Computed values

D03 AlCu<sub>3</sub>, (110) surface plane, terminated by AlCu3 over AlCu3 by DFT-r2SCAN → outer atoms move out from slab middle (Cu) -0.06 Å, outer atoms move out from slab middle (Al) 0.11 Å
Mg4SnSe6 (Cc), Mg on Sn's site by DD-RSH-CAM (remark: further charges may be stable) → transition level above valence band (0/-2) 1.84 eV, transition level below conduction band (0/-2) 1.49 eV
tetragonal BCaN<sub>3</sub>Sr<sub>2</sub> (P4/mmm, #123), (110) surface plane, terminated by BCaN3Sr2 over BCaN3Sr2, from the bulk band edges by DFT-r2SCAN → electron affinity 1.11 eV
monoclinic H<sub>3</sub>O<sub>8</sub>VY<sub>3</sub> (P2<sub>1</sub>/m, #11), (12-1) surface plane, terminated by H (out of O<sub>3</sub>H<sub>2</sub>) over OH, O<sub>3</sub>H (out of O<sub>3</sub>H<sub>2</sub>) and VO by r²SCAN+U → moment within spheres of topmost atoms (V) 0.71 μB